We ran HSE06 on Pd<sub>2</sub>Nb<sub>3</sub> (No. 139) (remark: doubtful: it includes the strain energy of another functional's geometry) and found that its formation energy per atom is -0.3 eV/atom.